| compound | space group | case | method | remark | result |
|---|---|---|---|---|---|
| GeMn2Ti | Fm-3m | double counting: fixed, bands: pbesol, kelvin: 600 | PBEsol+DMFT at 600 K with a fixed double counting, paramagnetic | - | paramagnetic DMFT band gap 0.0 eV; DMFT mass renormalization 2.64; DMFT Sommerfeld coefficient Cel/T per formula unit 35.1 mJ/(mol K²); largest long-time local moment (z component, paramagnetic DMFT) 1.36 Bohr magnetons; largest equal-time local moment along one axis in DMFT 2.38 Bohr magnetons |
| As6Ca2Fe6Y | I4/mmm | u: 6.6, j: 0.65, double counting: fixed, bands: pbesol, kelvin: 600 | PBEsol+DMFT at 600 K with U = 6.6 eV, J = 0.65 eV and a fixed double counting, paramagnetic | - | paramagnetic DMFT band gap 0.0 eV; DMFT mass renormalization 1.97; DMFT Sommerfeld coefficient Cel/T per formula unit 101.8 mJ/(mol K²); largest long-time local moment (z component, paramagnetic DMFT) 0.91 Bohr magnetons; largest equal-time local moment along one axis in DMFT 1.95 Bohr magnetons |
| Fe4GeMo4Si3 | Pmn21 | double counting: fixed, bands: r2scan, kelvin: 600 | r2SCAN+DMFT at 600 K with a fixed double counting, paramagnetic | - | paramagnetic DMFT band gap 0.0 eV; largest long-time local moment (z component, paramagnetic DMFT) 0.87 Bohr magnetons; largest equal-time local moment along one axis in DMFT 1.91 Bohr magnetons |
| Mn2Ti | R-3m | double counting: fixed, bands: pbesol, kelvin: 600 | PBEsol+DMFT at 600 K with a fixed double counting, paramagnetic | - | paramagnetic DMFT band gap 0.0 eV; DMFT mass renormalization 1.90; DMFT Sommerfeld coefficient Cel/T per formula unit 27.8 mJ/(mol K²); largest long-time local moment (z component, paramagnetic DMFT) 1.00 Bohr magnetons; largest equal-time local moment along one axis in DMFT 2.29 Bohr magnetons |
| Hf2Mn2CoGa | C2/m | double counting: fixed, kelvin: 600 | r2SCAN+DMFT at 600 K with a fixed double counting, paramagnetic | - | paramagnetic DMFT band gap 0.0 eV; largest equal-time local moment along one axis in DMFT 2.30 Bohr magnetons |
| La2CoAs4 | Pm | double counting: fixed, kelvin: 600 | PBEsol+DMFT at 600 K with a fixed double counting, paramagnetic | - | paramagnetic DMFT band gap 0.0 eV; DMFT mass renormalization 1.40; DMFT Sommerfeld coefficient Cel/T per formula unit 20.1 mJ/(mol K²); largest long-time local moment (z component, paramagnetic DMFT) 0.50 Bohr magnetons; largest equal-time local moment along one axis in DMFT 1.50 Bohr magnetons |
| Ba3LaTiV3O12 | R-3m | double counting: following, bands: r2scan, kelvin: 600 | r2SCAN+DMFT at 600 K, paramagnetic | - | paramagnetic DMFT band gap 0.0 eV; largest long-time local moment (z component, paramagnetic DMFT) 0.87 Bohr magnetons; largest equal-time local moment along one axis in DMFT 1.69 Bohr magnetons |
| C4GaV8 | C2/m | - | PBEsol+DMFT at 600 K with a fixed double counting, paramagnetic | - | paramagnetic DMFT band gap 0.0 eV; DMFT mass renormalization 1.24; DMFT Sommerfeld coefficient Cel/T per formula unit 29.9 mJ/(mol K²); largest equal-time local moment along one axis in DMFT 1.81 Bohr magnetons; largest long-time local moment (z component, paramagnetic DMFT) 0.18 Bohr magnetons |
| Fe16Hf3InTi4 | P-43m | double counting: fixed, bands: r2scan, kelvin: 600 | r2SCAN+DMFT at 600 K with a fixed double counting, paramagnetic | - | paramagnetic DMFT band gap 0.0 eV; largest long-time local moment (z component, paramagnetic DMFT) 0.85 Bohr magnetons; largest equal-time local moment along one axis in DMFT 1.97 Bohr magnetons |
| Cr3VS8 | P63/mmc | double counting: fixed, bands: pbesol, kelvin: 600 | PBEsol+DMFT at 600 K with a fixed double counting, paramagnetic | - | paramagnetic DMFT band gap 0.0 eV; DMFT mass renormalization 1.48; DMFT Sommerfeld coefficient Cel/T per formula unit 18.3 mJ/(mol K²); long-lived local magnetic moment (DMFT) 0.41 Bohr magnetons; largest equal-time local moment along one axis in DMFT 2.03 Bohr magnetons |
| CoEr4Mg | F-43m | - | r2SCAN+DMFT at 600 K with a fixed double counting, paramagnetic | 4f levels left out | paramagnetic DMFT band gap 0.0 eV; DMFT mass renormalization 1.02 |
| CaFe3RuSi4Sr | P4/nmm | double counting: fixed, bands: r2scan, kelvin: 600 | r2SCAN+DMFT at 600 K with a fixed double counting, paramagnetic | - | paramagnetic DMFT band gap 0.0 eV; largest long-time local moment (z component, paramagnetic DMFT) 0.86 Bohr magnetons; largest equal-time local moment along one axis in DMFT 1.91 Bohr magnetons |
| Co2TaZn | Fm-3m | double counting: fixed, bands: r2scan, kelvin: 600 | r2SCAN+DMFT at 600 K with a fixed double counting, paramagnetic | - | paramagnetic DMFT band gap 0.0 eV; largest long-time local moment (z component, paramagnetic DMFT) 0.30 Bohr magnetons; largest equal-time local moment along one axis in DMFT 1.39 Bohr magnetons |
| L21 FeNi2Sn | - | double counting: fixed, bands: r2scan, kelvin: 600 | r2SCAN+DMFT at 600 K with a fixed double counting, paramagnetic | - | paramagnetic DMFT band gap 0.0 eV; largest long-time local moment (z component, paramagnetic DMFT) 2.52 Bohr magnetons; largest equal-time local moment along one axis in DMFT 2.72 Bohr magnetons |
| Co4GeSc2Sn | P4/mmm | double counting: fixed, bands: pbesol, kelvin: 600 | PBEsol+DMFT at 600 K with a fixed double counting, paramagnetic | - | paramagnetic DMFT band gap 0.0 eV; DMFT mass renormalization 1.88; DMFT Sommerfeld coefficient Cel/T per formula unit 62.2 mJ/(mol K²); largest long-time local moment (z component, paramagnetic DMFT) 0.43 Bohr magnetons; largest equal-time local moment along one axis in DMFT 1.42 Bohr magnetons |
| Ti2V5Al | P4/mmm | - | PBEsol+DMFT at 600 K with a fixed double counting, paramagnetic | - | paramagnetic DMFT band gap 0.0 eV; DMFT mass renormalization 1.55; DMFT Sommerfeld coefficient Cel/T per formula unit 54.0 mJ/(mol K²); largest equal-time local moment along one axis in DMFT 2.08 Bohr magnetons; largest long-time local moment (z component, paramagnetic DMFT) 0.71 Bohr magnetons |